First-principles data

According to r²SCAN, lanthanum tin oxide (La2SnO2) (space group I4/mmm) has a V/N of 23.9 Å³ per atom.
According to r2SCANh, Cs2Na2SnSi11As10P2 (space group Pm) has a calculated smallest direct band-gap energy E_g,dir of 2.09 eV, a crystallographic density D_x of 3.32 g/cm³ and an energy relative to competing phases of 17 meV per atom.